Simulation summary

| formula | case | method | remark | result |
|---|---|---|---|---|
| bare TiN(100) | C atom (in CH3Cl2Si; bonded to 3 H and Si) of reacted SiMeCl3 (split into CH3Cl2Si (on Ti) and Cl (on Ti)), coverage 0.86 per nm² | PBEsol ΔSCF on r2SCAN+rVV10 geometries | not checked against measurements; other products may be lower; the hole is probably overscreened in this small cell; a charge-transfer final state, so the main line may lie higher | core-level C 1s binding-energy shift (relative to C bonded to 3 H and Si in gaseous SiMeCl3, after adding the adsorbate-free surface's work function) -3.50 eV |
| OH/H-terminated Si$_{0.5}$Ge$_{0.5}$(100) (OH on Si and H on Ge of each dimer, alternating sides along the row) | C atom (in C2H4; bonded to 2 H and C, and to Si of the surface) of reacted C2H4 (inserted into a surface Ge-Si bond), coverage 0.82 per nm² | r2SCAN ΔSCF on r2SCAN+rVV10 geometries | not checked against measurements; one random arrangement of the alloy; other products may be lower | ΔBE(C 1s) vs. C bonded to 2 H and C in C$_2$H$_4$(g) -2.40 eV; initial-state contribution to the C 1s core-level shift relative to C bonded to 2 H and C in gas-phase C$_2$H$_4$ 0.02 eV; ΔBE_final-state(C 1s) vs. C bonded to 2 H and C in C$_2$H$_4$(g) -2.42 eV |
| hydroxylated α-Al$_2$O$_3$(0001) surface with 15.3 bridging OH groups per nm² | C atom (in a molecule with no bond to the surface; bonded to 3 C and Ru; one of 2 alike) of intact adsorbed tricarbonyl(2,3-dimethylbutadiene)ruthenium, coverage 0.73 per nm² | r2SCAN ΔSCF on r2SCAN+rVV10 geometries | not checked against measurements | core-level C 1s binding-energy shift (relative to C bonded to 3 C and Ru in gaseous Ru(dmbd)(CO)3) -1.34 eV; initial-state part of the C 1s shift (relative to C bonded to 3 C and Ru in gaseous Ru(dmbd)(CO)3) -0.60 eV; final-state (screening) part of the C 1s shift (relative to C bonded to 3 C and Ru in gaseous Ru(dmbd)(CO)3) -0.74 eV |
| SiO$_2$ on (1$\bar{1}$00)-oriented SiC (4H polytype) | C atom (bonded to 4 Si at 1.84 to 1.92 Å; 3.1 Å from the defect's centre; 1.9 Å into the 4H-SiC from the interface) at a C vacancy (charge +2; 3.7 Å into the 4H-SiC from the interface) in a stack | PBEsol ΔSCF on HSE06 geometries | atoms' shifts narrowly missed their lab check; one small model of the interface | C 1s CLS vs. the same atom with the defect absent 1.01 eV; C 1s core-level shift in the initial-state approximation, with respect to the same atom in the absence of the defect 1.18 eV; final-state (screening) contribution to the C 1s binding energy shift relative to the same atom in the defect-free structure -0.17 eV |
| clean m-ZrO$_2$($\bar{1}$11) | C atom (in C12H10Co2O6; bonded to 3 C and Co) of reacted dicobalt hexacarbonyl tert-butylacetylene (rearranged), coverage 0.75 per nm² | PBEsol ΔSCF on r2SCAN+rVV10 geometries | not checked against measurements; other products may be lower | core-level C 1s binding-energy shift (relative to C bonded to 2 C and 2 Co in gaseous CCTBA) -0.17 eV |
| (0001) face of hexagonal-phase La$_2$O$_3$ after hydroxylation, with OH at an areal density of 10.0 nm⁻² | C atom (in C7H11NZr; bonded to 3 H and N; one of 2 alike) of the adsorbed product of the step O-H* + O-Zr(C5H5)(NMe2)2* → (O)2Zr(C5H5)(NMe2)* + HNMe2 (earlier: ZrCp(NMe2)3 binds at O-H and loses NMe2 as HNMe2), coverage 0.83 per nm² | PBEsol ΔSCF on r2SCAN+rVV10 geometries | not checked against measurements; one of several forms of this termination; the surface is metastable, as it has a lower form; the product may have lower forms; a little less sure, as it converged slowly | ΔBE(C 1s) relative to C bound to 3 H and N in CpZr(NMe2)3 vapor -1.86 eV |
| hydroxylated (010) surface of β-Ga$_2$O$_3$ with OH densities of 5.8 nm⁻² (terminal) and 5.8 nm⁻² (bridging) | C atom (in C4H10GaO; bonded to 2 H, C and Ga) of the adsorbed product of the step O-GaEt2* + N2O → O-GaEt(OEt)* + N2 (earlier: GaEt3 binds at O-H and loses Et as C2H6), coverage 0.73 per nm² | PBEsol ΔSCF on r2SCAN+rVV10 geometries | not checked against measurements; the product may have lower forms | carbon 1s core-level binding energy shift relative to C with 2 H, C and Ga neighbours in gaseous triethylgallium 0.10 eV |
| α-cristobalite SiO2(101) with 4.9 single silanols per nm² | C atom (in C10H10ClHf; bonded to H, 2 C and Hf; one of 10 alike) of the adsorbed product of the step O-H* + HfCp2Cl2 → O-Hf(C5H5)2Cl* + HCl, coverage 0.61 per nm² | HSE06 ΔSCF on r2SCAN+rVV10 geometries | not checked against measurements; the product may have lower forms | core-level C 1s binding-energy shift (relative to C bonded to H, 2 C and Hf in gaseous HfCp2Cl2) 0.04 eV |